Computed values

Crystal, Symmetry, Method, Heat of formation [eV atom⁻¹], experiment
ZrTiO4, C2/m, MACE-MPA-0+D3(BJ) (machine-learned potential), -3.3, "ZrTiO4 (Pbcn): formation enthalpy -2024.1 kJ/mol, or -3.4964 eV/atom (298 K)"